Calculated properties

According to PBE+D3(BJ), InB7N8 [Cm] has a mean distance from the In site to its 3 nearest neighbours of 2.142 Å.

According to rev-vdW-DF2, InB2N3 [#12] has a mean distance from the In site to its 3 nearest neighbours of 2.149 Å.